First-principles data

MgVSiO5 [Cc, no. 9]; r²SCAN; largest local magnetic moment (spin contribution) 0.804 μ_B